* Si in Fd-3m, ordered alloy with Se on 1 of 16 Si sites, neutral Si15Se cell of symmetry F-43m, in tension along [111], other stresses relaxed: r2SCAN (remark: the structure may change to another form before the highest stress) smallest silicon–selenium separation at maximum stress between atoms that were neighbours at zero strain 2.47 Å, length of the longest original Si–Se bond at the stress maximum 4.19 Å, shortest Si–Si bond length at peak stress among bonds present in the unstrained crystal 2.31 Å, d_max(Si–Si) at peak stress over the neighbour pairs of the undeformed lattice 2.80 Å
* low-density amorphous structure of InGaZnO4 at 5.53 grams per cubic centimetre, Ga atom (bonded to 4 O; to 5 O without the defect; 2.34 Å from the defect) at an O vacancy (charge 0; the missing O was bonded to 1 In, 2 Ga and 1 Zn; nearest metals Zn at 1.5 Å, Ga at 1.7 Å, Ga at 2.3 Å, In at 2.4 Å and Ga at 3.7 Å): r2SCAN (remark: not checked against measurements; a learned potential made the glass; with the core hole its sign may differ) initial-state Ga 1s core-level binding energy shift relative to the Ga average in the defect-free film 0.07 eV, change in the atom's initial-state Ga 1s binding energy on introducing the defect 0.23 eV
* orthorhombic tantalum nickel selenide, relaxed using the r2SCAN functional, a the shortest axis and c the longest: r2SCAN with spin–orbit coupling (remark: without dispersion, so weakly bound layers or chains may lie too far apart) G/A (ballistic) across (111) 0.103 ×10¹⁵ S/m²
* zinc-blende GeSi, N_i center: DD-RSH-CAM (remark: a lower state may be missing; this method missed its lab check) highest stable charge state 1 e, lowest stable charge state -1 e
* an N vacancy near the interface of SiO2 on GaN(1-100), 0.6 Å into the GaN from interface 2, at a site bonded to 3 Ga + 1 Si: r2SCAN (remark: one site in one model; shallow levels aren't counted; the defect moves or rebonds away from this site; includes a wider rearrangement of the stack) equilibrium trap charge state with the Fermi level at Ev of GaN 3 e, favored charge state under n-type-limit conditions, EF = EC of GaN 1 e
* hydroxylated α-Al2O3(0001) (15.3 bridging OH/nm²), W atom (in F5W; bonded to 5 F, and to O of the surface) of the adsorbed product of the step O-H* + WF6 → O-WF5* + HF, adsorbed at a surface density of 0.73 × 10¹⁴ per cm²: r2SCAN ΔSCF on r2SCAN+rVV10 geometries (remark: its lab check passed, but had no case like this; its calibration, in a metal, may not carry over; the product may have lower forms; less sure, as electrons probably drifted into a level that the hole pulls down; functionals disagree widely; less sure for a transition metal in a compound) W 4f7/2 core ionization energy (relative to the vacuum level of the surface with no adsorbate, calibrated using one experimental peak) 41.25 eV
* a-SiO2 with an OH site density of 4.1 sites/nm², reaction O-[C5H13O2Si]* + Hf(OtBu)4 → O-Hf(OtBu)3* + [C5H13O2Si]OtBu (Hf(OtBu)4 = tetrakis(tert-butoxo)hafnium) at a full inhibitor layer of trimethoxy(propyl)silane (bound by Si(nPr)(OMe)3 + H* → SiC5H13O2* + CH4O; 2.8 per nm²), less one molecule per cell,, 1.45 nm² periodic slab model: optB88-vdW//r2SCAN+rVV10 (remark: not checked against measurements; an unconfirmed saddle; one patch of a glass that a learned potential made; the slab has a lower form) transition-state energy referenced to the reactants at infinite separation 0.92 eV
* process Al(Me-amd)(CH3)2_ad → Al(Me-amd)(CH3)_ad + CH3_ad on the Al/Ni-terminated NiAl(110) slab, Me-amd: N,N'-dimethylacetamidinate: r2SCAN+rVV10//rev-vdW-DF2 (remark: this method puts whole depositions too far uphill) energy of reaction with all species adsorbed separately -0.10 eV